[hybrid DFT (HSE06)] ordered Ga0.875Al0.125As (F-43m), hafnium-for-aluminum substitution, an ordered alloy: shortest Hf–As separation, defect charge +1 = 2.59 Å, displacement of Hf from the lattice site in charge state +1 = 0.07 Å, shortest Hf–As separation, defect charge 0 = 2.58 Å, displacement of Hf from the lattice site in charge state 0 = 0.04 Å